DFT-LDA run on CrFeIr2 [Pmmm], +1% (001) biaxial strain finished: magnetic moment = 0.45 μB per atom
DFT (PBEsol) run on perovskite TlMnF3, under uniaxial strain of -2% in the [001] direction finished: magnetic moment = 0.00 μB per atom
DFT (PBEsol) run on Pd5Ni [C2/m] finished: magnetic moment = 0.45 μB per atom
r2SCAN meta-GGA run on La2YMn4Sn4 [Immm], under 4 GPa (remark: not the ground state) finished: magnetic moment = 1.47 μB per atom
DFT (PBEsol) run on Y6FeBi2 [P-62m], at the lattice parameters of Y6FeSb2 finished: magnetic moment = 0.03 μB per atom
DFT (PBEsol) run on Co2PtNi9 [P4/mmm] finished: magnetic moment = 0.79 μB per atom
DFT (PBEsol) run on CeIrSn3 [I4mm] finished: magnetic moment = 0.19 μB per atom
r2SCAN+rVV10 run on LaScPtFeZn4 [Amm2] finished: magnetic moment = 0.27 μB per atom